* aqueous [Ce(OH)(H2O)8]²⁺, capped square antiprismatic, doublet: B3LYP-D4/C-PCM with 12 explicit outer waters mean bond length from Ce to hydroxide 2.443 Å, mean bond length from Ce to water 2.665 Å, number of hydrogen bonds donated to the outer waters 15, number of hydrogen bonds accepted from the outer waters 7